DFT results

Co1 La2 Ni1 (P-6m2, no. 187), 4 + 4 superlattice by DFT (PBEsol) => calculated bandgap 0.00 eV
Y3AsTe2 (P-3m1) by DFT-LDA => calculated bandgap 0.00 eV
Au2 Fr1 K1 Te2 (P-3m1, no. 164) by LDA (VWN) => calculated bandgap 0.00 eV
Ag1 Hf4 Hg1 N2 (P-3m1, no. 164), 2 + 2 superlattice by OFR2 => calculated bandgap 0.00 eV
Ge1 Ir2 Nb2 Si1 (P-6m2, no. 187) by PBEsol+DMFT => calculated bandgap 0.00 eV
K4Sn4As2SbP (Cm) by HSE06 hybrid DFT => calculated bandgap 0.87 eV
Ba3 S1 Se1 Te1 (P2/c, no. 13), 2 + 2 superlattice by SOGGA11-X => calculated bandgap 4.04 eV
Hf2ZnN (Cmcm) by HSE06 hybrid DFT => calculated bandgap 0.00 eV